DFT results

tetragonal ordered AlSb0.5As0.5 (space group #115) | optB88-vdW | calculated E_gap 0.81 eV
orthorhombic Fe5CoPt2Ni2 (space group #25) | EAM (force field) | bulk modulus B0 160 GPa
full-Heusler MnCo2Ge | r²SCAN (remark: doubtful: the average over energy may be far from the value at the Fermi level itself, and can even change the other way) | spin polarization near EF 62.29 %
trigonal SnGe4Si (space group #156), N_{Ge} (site 7 of 8), 1/24 substitution | PBE (remark: doubtful) | energy of substitution 2.38 eV
tetragonal ordered Hf0.25Zr0.5Ti0.25O2 (space group #82), V_{O}⁰ (4-fold site), 24-site supercell | PBEsol | largest displacement of a host atom 0.232 Å
rhombohedral ordered In0.5Al0.5As0.5Sb0.5 (space group #160), Al_{Sb}⁰, 28-site supercell | r2SCANh | total spin moment ms of the cell 0.000 Bohr magnetons | largest atomic spin magnetic moment 0.001 Bohr magnetons
trigonal ordered PbS0.5Te0.5 (space group #156), (11-20) face, thickness t = 4.3 Å | PBE | ionization energy 4.77 eV
rhombohedral ordered In0.6Ga0.4P0.4As0.6 (space group #160) | PBEsol | second-order elastic constant C44 29.56 GPa | polycrystalline Poisson's ratio ν (Hill average) 0.278 | Vickers hardness HV from an empirical formula 5.078 GPa | polycrystalline longitudinal sound velocity 4.606 km/s | polycrystalline transverse sound velocity 2.556 km/s | Debye temperature derived from elastic moduli 290.4 K
wurtzite SiC, (10-10) face, H-passivated thin film, t = 13.3 Å | PBEsol | CBM depth below vacuum 2.47 eV
monoclinic ordered CuIn0.5Al0.5O2 (space group #12) | SevenNet-0 (machine-learned potential) | average volume per atom 12.3 Å^3/atom
tetragonal LuSiGeNbO8 (space group #119) | r²SCAN | bulk modulus B0 215 GPa
trigonal ordered GaTe0.25S0.25Se0.5 (space group #156), Br_{S}, 1/4 substitution | revPBE+D3 (remark: doubtful: the moment doesn't fit the electron count, so bands are partly filled on this k-mesh) | total spin moment ms of the cell 0.554 Bohr magnetons | largest atomic spin magnetic moment 0.089 Bohr magnetons
trigonal KAlGeO4 (space group #159), Bi_{Ge}, 1/6 substitution | PBEsol (remark: doubtful) | energy of substitution 3.96 eV
orthorhombic ordered Hf0.5Ti0.5GeSi (space group #22) | MACE-MPA-0 (machine-learned potential) | G_VRH 89.09 GPa | modulus of elasticity (Hill average) 221.8 GPa
CuAu-ordered In0.5Al0.5As, Al_{In}⁰, 32-atom host supercell, chemical potentials taken from the elemental phases | RPBE (remark: doubtful: it includes the strain energy of another functional's geometry) | formation energy E_f -0.81 eV
VW2NbS8 (space group P3m1) | PBE | DOS near EF (about ±0.4 eV) 0.297 states/eV per atom | spin polarization near EF -14.35 % | largest atomic spin magnetic moment 0.822 Bohr magnetons
Cu3In2AlO6 (space group C2/m), (010) surface, 9.6 Å film | MACE-MPA-0 (machine-learned potential) | E_surf 0.99 J/m^2
monoclinic ordered In0.5Al0.5P0.75As0.25 (space group #8) | PBEsol | average volume per atom 23.3 Å^3/atom
C54 TiSi2, (100) face, thickness t = 7.1 Å | PBEsol | DOS near EF (about ±0.2 eV) 0.636 states/eV per atom
rock-salt TiC (space group Fm-3m), Ta substituting for Ti, 1 in 16 | PBEsol | lattice constant a 4.304 Å | ⟨dNN⟩ (dopant site, 6-fold coordination) 2.168 Å | volumetric strain based on volume per atom 0.721 %
monoclinic Ru3Co (space group #12), (001) face, thickness t = 9.1 Å | LDA | total magnetic moment per atom 0.19 μ_B/atom
orthorhombic Pd3B (space group #62) | PBE | DOS near EF (about ±0.4 eV) 0.382 states/eV per atom
trigonal Te (space group #152), (0001) face, thickness t = 13.9 Å | LDA | E_surf 0.71 J/m^2
orthorhombic HfTa2C3 (space group #71), B_{C} (site 2 of 2), dopant: B, 16.7% | WC | DOS near EF (about ±0.4 eV) 0.277 states/eV per atom
tetragonal ordered Hf0.5Zr0.5C (space group #123) | PW91 | DOS near EF (about ±0.2 eV) 0.140 states/eV per atom
cubic TiPtSi (space group #216), Ti_{Pt}⁰, 24-atom host supercell, chemical potentials taken from the elemental phases | PET-OMat-S (machine-learned potential) | formation energy E_f 4.52 eV
monoclinic ordered W0.6Mo0.4Si2 (space group #12), (001) face, thickness t = 14.8 Å | r²SCAN | calculated E_gap 0.00 eV
ScAg2, (001) film, about 14 Å thick, with Au for the outermost Ag | PW91 | work function Φ 4.61 eV
hexagonal BaS (space group #194), (11-20) face, thickness t = 8.7 Å | MACE-MPA-0 (machine-learned potential) | E_surf 0.54 J/m^2
monoclinic Na2CoGaO4 (space group #12), (010) face, thickness t = 5.9 Å | SevenNet-l3i5 (machine-learned potential) | E_surf 0.73 J/m^2
tetragonal BaSrTiO4 (space group #107) | revPBE (remark: doubtful) | hole conductivity effective mass (directional harmonic mean) 1.817 m0
ferroelectric orthorhombic HfO2 | HSE06@PBE | calculated Eg^dir 6.585 eV [lab value: HfO2 (phase not stated): smallest direct gap 5.9 eV]